m-zirconia, Fᵢ–Nb_Zr pair, charge +1, spin 1/2, about C1 symmetry, nucleus: Zr with 7 O at 2.05 to 2.28 Å, 4.27 Å from the atom with the most spin | DD-PBE0 on HSE06 geometries (remark: a lower, rearranged state exists; the isotropic part is numerically unsure by about 3 MHz; the isotropic part lacks core polarization) | a_iso(⁹¹Zr): -9.09 MHz